First-principles data

Formula, Space group, System, Method, Remark, Result
monoclinic HfO2, P21/c, "C on O's site next to interstitial Li, charge -1, on the O site with 4 Hf at 2.14 to 2.25 Å, atom: C with 1 Li at 2.13 Å, 4 Hf at 2.13 to 2.18 Å and 3 O at 2.67 to 2.73 Å, part of the defect", r2SCAN ΔSCF, such values missed their lab check, C 1s XPS chemical shift vs. interstitial C (q = +4) -12.01 eV; initial-state contribution to the C 1s core-level shift relative to interstitial C in charge state +4 -10.51 eV; core-hole screening contribution to the C 1s binding-energy shift with respect to the carbon interstitial with charge +4 -1.50 eV
(101) face of alpha-cristobalite SiO2 carrying 4.9 hydroxyls per square nanometre as single silanols, -, "C atom (in C6H17N3Zr; bonded to 2 H, N and Zr) of the adsorbed product of the step O-Zr(NMe2)3* + O → O-Zr(NMe2)2(NMeCH2)* + OH (earlier: Zr(NMe2)4 binds at O-H and loses NMe2 as HNMe2), θ = 0.61 nm⁻²", PBEsol ΔSCF on r2SCAN+rVV10 geometries, "not checked against measurements; the product may have lower forms; less sure, as electrons probably drifted into a level that the hole pulls down", shift in C 1s binding energy from C bonded to 3 H and N in gas-phase Zr(NMe2)4 (mean over 8 atoms) -1.16 eV